HSE06 hybrid DFT predicts that an O vacancy with added H near the interface of amorphous ZrO2 on amorphous Al2O3 (5.2 Å into the amorphous Al2O3 from interface 1) (remark: one site in one model; includes a wider rearrangement of the stack; its depth differs with its charge; not checked against measurements) has an E_B, positive when bound, relative to interstitial H 4.7 Å deep in amorphous Al2O3, E_F = E_CBM of amorphous ZrO2 of 0.35 eV.